Calculated properties

PBEsol gives monoclinic Mg₂C₃ (magnesium carbide) (C2/m) a volume of 11 Å³/atom.